CoFeF₆ [P2/m, no. 10] (element: Co) was studied in PBEsol+U+V, where its mean U by linear response equals 7.08 eV, its mean V to the ligands by linear response equals 1.65 eV and its d share of the valence-band top by PBEsol+U+V equals 6 %. Mn₃OsO₆ [P1, no. 1] (element: Os) was studied in PBEsol+U+V, where its mean U by linear response equals 4.12 eV, its mean V to the ligands by linear response equals 0.94 eV and its d share of the valence-band top by PBEsol+U+V equals 32 %. Within PBEsol+U+V, Li₄AgFeCl₈ [C2/m, no. 12] (element: Fe) is found to have a mean U by linear response of 5.53 eV, a mean V to the ligands by linear response of 0.31 eV and a d share of the valence-band top by PBEsol+U+V of 10 %. Within PBEsol+U+V, Mg₃NiO₄ [Pm3̄m, no. 221] (element: Ni) is found to have a mean U by linear response of 7.56 eV, a mean V to the ligands by linear response of 0.83 eV and a d share of the valence-band top by PBEsol+U+V of 7 %.